[DFT-r2SCAN] cubic Ru2FeSi in Fm-3m: electronic density of states near the Fermi level (within about 0.2 eV) = 0.454 states/eV per atom, average Fermi velocity = 4.165 10⁵ m/s, spin polarization around the Fermi energy = 74.24 %, maximum site-projected spin moment = 3.192 Bohr magnetons [measured: ordered moment = 3.7 μB (Heusler, L21/B2, for Fe, 4.2 K)]
[r²SCAN+D3(BJ)] orthorhombic CuBiSeCl2 in Cmcm, with the lattice vectors of CuBiSCl2: me* = 0.42 m₀